Computed values

## Pd$_2$Si (P$\bar{6}$2m), vacancy-assisted aluminum migration, on the Pd sublattice, in a pair with one Pd vacancy
optB86b-vdW on r2SCAN geometries results
remark: not checked against measurements; activation energies built on it missed their lab check
migration energy in the (001) plane: 1.16 eV
upper-bound activation energy for migration in three dimensions: 1.52 eV
energy of the highest solute–vacancy exchange transition state above the lowest-energy solute–vacancy pair: 0.47 eV

## Be-doped tetragonal (P42/nmc) HfO$_2$ with Be on 3.12% of cation sites and compensating vacancies on 1.56% of O sites, epitaxial constraint: polar phase (111), biaxial strain -2%, orientation of lowest energy for this phase, 1 SQS, Hf$_{31}$BeO$_{63}$
r²SCAN results
remark: the same calculation in r2SCAN+rVV10 missed its lab check; the tetragonal cell is distorted, and is tetragonal only on average
energy referenced to the polar Pca21 film: 0.9 meV per formula unit

## bare Au(111) substrate, ordered monolayer of the thiol C11H24OS (R-SH → RS* + ½ H2, R = 11-hydroxyundecyl)
r2SCAN+rVV10 on rev-vdW-DF2 geometries results
remark: this kind of calculation missed its lab check; without the metal adatoms that real thiolates bind; without the herringbone reconstruction
molecular areal density of lowest energy per molecule (candidates 3.92, 4.58 and 5.49): 4.58 molecules/nm²

## 2H-MoS$_2$ (P63/mmc) substitutionally doped with tellurium to 7.7×10²⁰ cm⁻³ (2.08% of the sulfur sites), non-SOC calculation, bulk layered phase, ordered array of charge-neutral dopants, undoped lattice constants from r2SCAN+rVV10
LAK on r2SCAN+rVV10 geometries results
remark: not checked against measurements
E_K − E$_c$ in the undoped host: 0.039 eV
change upon doping in the energy offset of the K conduction valley from the CBM: 0.052 eV

## CuInP$_2$S$_6$-type monolayer of AgScP$_2$Se$_6$, relaxed from a polar starting point, upward polarization
PBEsol with spin-orbit coupling results
remark: not checked against measurements; it has no polar well
Γ-point valence band edge referenced to the upper vacuum level: -5.574 eV
K-point conduction-band minimum (CBM) measured from the upper-surface vacuum level: -4.098 eV

## α-cristobalite SiO$_2$ (101) with silanol number α$_{OH}$ = 4.9 nm⁻² (single silanols), O atom (in C4H10InO3; bonded to O and C) of the adsorbed product of the step O-InEt2* + O3 → O-InEt(OOOEt)* (earlier: InEt3 binds at O-H and loses Et as C2H6), areal coverage of 0.61 per square nanometer
PBEsol ΔSCF on r2SCAN+rVV10 geometries results
remark: its lab check passed, but had no case like this; the product may have lower forms
O 1s core-level binding energy (CLBE, from the surface's pre-adsorption vacuum level, aligned to one measured peak): 539.38 eV
O 1s binding energy shift relative to the substrate peak: 1.44 eV

## shorted FeCAP made of (001)-oriented Pca21 Hf$_{0.5}$Zr$_{0.5}$O$_2$ and (111)-oriented, titanium-terminated TiN electrodes, 8 cation planes, ordered alloy model, TiN in the rock-salt structure strained to fit the film, abrupt interfaces with a single polar domain, P counted from cubic fluorite, top-interface first electrode plane with its metal swapped for Ru, polarized away from the top interface
TASK on r2SCAN+rVV10 geometries results
remark: not checked against measurements; the film became distorted at an interface
electric field in the film perpendicular to the interfaces (positive in the polarisation direction): -6.6 MV/cm

## GaAs(110) surface with each top-layer Ga capped by one OH and each top-layer As by one H, band of the bend of OH bonded to Ga (4 modes per cell) at the reacting site before the step O-H* + SiMe3(NMe2) → O-SiMe3* + HNMe2, A$_{cell}$ = 1.4 nm²
r2SCAN+rVV10 results
lower end of the band's harmonic frequency range: 839 1/cm
upper end of the band's harmonic frequency range: 854 1/cm

## pristine (100) face of MgO, ordered monolayer of the phosphonic acid C4H11O3P (R-PO(OH)2 → RPO3H* + H*, R = butyl, H* on a surface anion), 3.79 molecules/nm², 1 per cell
rev-vdW-DF2 results
remark: this kind of calculation missed its lab check; such changes were mostly too negative
change in work function after coating, taken as the vacuum-level step with band bending neglected: 1.00 eV

## free-standing HfO$_2$ slab (parent phase: polar orthorhombic Pca21, orientation: (111), cation layers: 10), polar c axis, bare surfaces
r2SCAN+rVV10 results
remark: not checked against measurements
avg. bond length (cation layer no. 1 from the +P surface): 2.104 Å
avg. bond length (cation layer no. 2 from the +P surface): 2.122 Å
avg. bond length (cation layer no. 3 from the +P surface): 2.123 Å
avg. bond length (cation layer no. 4 from the +P surface): 2.123 Å
avg. bond length (cation layer no. 5 from the +P surface): 2.123 Å
avg. bond length (cation layer no. 6 from the +P surface): 2.123 Å

## added In atom in a-Ga$_2$O$_3$, net charge +1, mean of per-cell minimum-energy sites
r²SCAN results
remark: a learned potential made the glass; charge or spin leaves the guest in some cells
Bader effective charge of In, positive for electron loss: 1.62 e
total magnetization: 0.0 Bohr magnetons

## chlorine-passivated Si(100)-2×1 surface with a single Cl on every dimer atom, C atom (in C13H17HfO; bonded to 3 H and O) of reacted Hf(MeCp)2Me(OMe) (split into C13H17ClHfO (with Cl from the slab, with no bond to the surface) and CH3 (on Si)), areal coverage of 0.42 per square nanometer
r2SCAN ΔSCF on r2SCAN+rVV10 geometries results
remark: not checked against measurements; other products may be lower
core-level C 1s binding-energy shift (relative to C bonded to 3 H and O in gaseous Hf(MeCp)2Me(OMe)): -0.48 eV
initial-state part of the C 1s shift (relative to C bonded to 3 H and O in gaseous Hf(MeCp)2Me(OMe)): 0.23 eV
final-state (screening) part of the C 1s shift (relative to C bonded to 3 H and O in gaseous Hf(MeCp)2Me(OMe)): -0.71 eV